Simulation summary

Si(100)-(2×1):H with one H per dimer atom, reaction [C4H9O3P]H* + HfCl4 → [C4H9O3P]HfCl3* + HCl at a full inhibitor layer of butylphosphonic acid (bound by BuPO3H2 + H* → PC4H10O3* + H2; 5.1 per nm²), lateral cell area 1.18 nm², under 10 Pa of gas | transition-state theory on HSE06-D3(BJ)//r2SCAN+rVV10 (remark: not checked against measurements; a chelated product may be lower; from a constrained structure, not a true saddle; the products lie above the transition state; with estimated vibrations) | log10(r$_{net}$ / s⁻¹) per site at 150 °C, competing reactions neglected -20.7 | log10(r$_{net}$ / s⁻¹) per site at 250 °C, competing reactions neglected -16.4 | log10(r$_{net}$ / s⁻¹) per site at 350 °C, competing reactions neglected -13.5